Computed values

[PBE0-D3(BJ) on r2SCAN+rVV10 geometries] fluorosilicate glass (SiOF) with 7% F (modelled as Si36F8O68), reaction Si-O + HCl → Si-Cl + H-O of one molecule with one Si-O bond, at one 1.6 Å bond picked as typical, with the attacked Si bonded to 3 O and 1 F, and the leaving O to 2 Si at an angle of 136° to the bond (remark: the same calculation in r2SCAN+rVV10 missed its lab check on reaction energies; the glass is a bond-switching model): reaction energy relative to the gas-phase molecule and the pristine glass (negative = exothermic) = 0.67 eV